Within HSE06, the V$_{Ti}$ defect in tetragonal SrTiO$_3$ (No. 140) (charge -3, spin 1/2, about C1 symmetry, nucleus: Sr with 12 O at 2.44 to 2.97 Å, 2.44 Å from the atom with the most spin, mean of 2 alike) (remark: this charge is never the stable one; some of the distortion may be the host's own; the isotropic part lacks core polarization) is found to have an isotropic ⁸⁷Sr hyperfine coupling a of 3.33 MHz and an axial ⁸⁷Sr hyperfine coupling b (A∥ = a + 2b) of -0.27 MHz.